Formula & Space group & System & Theory & Remark & Result \\
\hline
ZrGa2-type Al2Ti & - & +2.4% uniaxial strain along [100], other dimensions held & DFT-PBE & - & density of states within about 0.2 eV of the Fermi level 0.474 states/eV per atom; energy relative to the unstrained cell 5.511 meV/atom; uniaxial stress, positive in tension 4.534 GPa \\
AlAs2CaNa & Pmmm, orthorhombic & - & DFT-PBE & doubtful: the k-mesh, or the interpolation on it, may be too coarse & density of states within about 0.2 eV of the Fermi level 0.501 states/eV per atom \\
GeIrPdSi & Pm, monoclinic & +1.2% biaxial strain in the (100) plane & revPBE & - & density of states within about 0.2 eV of the Fermi level 0.171 states/eV per atom \\
CoMn & Cmmm, orthorhombic & at 6 GPa & DFT-PBE & - & density of states within about 0.2 eV of the Fermi level 1.514 states/eV per atom; mean Fermi velocity 2.695 10⁵ m/s; spin polarisation near the Fermi level 5.50 %; largest spin moment on one atom 1.766 μB \\